Calculated properties

Cs5AuAs2 (R-3m)
functional: hybrid DFT (HSE06)
theoretical min. direct gap: 1.78 eV
theoretical SOC-corrected band gap: 1.30 eV

orthorhombic RbNi4S4 (Cmmm)
functional: r2SCAN+rVV10
remark: the magnetic order is undecided
magnetic moment per atom: 0.00 μ_B/atom

monoclinic LiLaP2 (P21/m)
functional: DFT (r2SCAN)
formation energy from the elements: -1.22 eV per atom

orthorhombic SrAlO(BO3) (P212121)
functional: DFT (r2SCAN)
crystal density: 3.95 g/cm³
energy of cohesion: 6.38 eV per atom

cubic ordered Hf0.5Zr0.5Co (Fm-3m), double counting: fixed, kelvin: 600
functional: PBEsol+DMFT at 600 K with a fixed double counting
magnetic-ion character at the poorer band edge in DMFT, set to 0 if gapless or if a wide band determines the gap: 0.0 %

trigonal SnP2Se6 (P-31c)
functional: DD-RSH-CAM with spin-orbit coupling
theoretical band-gap energy: 1.27 eV

tetragonal CrAlSi (P4/nmm)
functional: DFT (r2SCAN)
incompressibility: 165 GPa

tetragonal ordered CsK2As0.5P0.5 (P4/mmm)
functional: r2SCAN+rVV10
crystal density: 3.28 g/cm³
energy above the lowest-energy combination of other phases: 1 meV/atom
energy of cohesion: 1.90 eV per atom

orthorhombic YAg4Si2 (Cmmm)
functional: DFT (r2SCAN)
volume per atom: 18.1 Å^3/atom

MgFeF6 (C2/c)
functional: r2SCAN+U
Li insertion capacity: 68 mAh/g
average Li intercalation voltage: 6.56 V

trigonal Cu2ZnAl2 (P-3m1)
functional: DFT (r2SCAN)
crystal density: 5.69 g/cm³
energy of cohesion: 3.49 eV per atom
DOS(E_F): 0.16 per eV per atom

hexagonal WRe6B3 (P63mc)
functional: DFT (r2SCAN)
formation energy from the elements: -0.25 eV per atom

rhombohedral NaVBr3 (R32)
functional: r2SCAN+rVV10
formation energy from the elements: -1.44 eV per atom

NH4Cl phase III
functional: DFT (r2SCAN)
magnetic moment per atom: 0.00 μ_B/atom

orthorhombic YFeGe2 (Cmcm)
functional: DFT (r2SCAN)
remark: the magnetic order is undecided
magnetic moment per atom: 0.66 μ_B/atom

K4Na2S3 (Ama2)
functional: r2SCAN+rVV10
formation energy from the elements: -1.27 eV per atom

rhombohedral HfTi8C (R3m)
functional: DFT (r2SCAN)
magnetic moment per atom: 0.00 μ_B/atom

triclinic LiHC2O4·H2O (P1)
functional: r2SCAN+rVV10
magnetic moment per atom: 0.00 μ_B/atom

KCu3O2 (C2/c)
functional: DFT (r2SCAN)
formation energy from the elements: -0.75 eV per atom

tetragonal LiZr2Si2 (P4/mbm)
functional: DFT-PBE
formation energy from the elements: -0.66 eV per atom

rhombohedral Li4SnS3 (R-3m)
functional: hybrid DFT (HSE06)
theoretical min. direct gap: 2.42 eV

cubic Fe3CoN (Pm-3m)
functional: DFT-PBE
formation energy from the elements: -0.02 eV per atom

tetragonal CaMn2Ge2 (I4/mmm), transition: Néel
functional: DFT (r2SCAN)
magnetic disordering energy: 159 meV per spin
proportion of spin magnitude preserved under magnetic disorder: 100 %
pressure change ΔP induced by magnetic disorder: 0.6 GPa

Ba2MnAs2 (Ibam)
functional: DFT-PBE
magnetic moment per atom: 0.00 μ_B/atom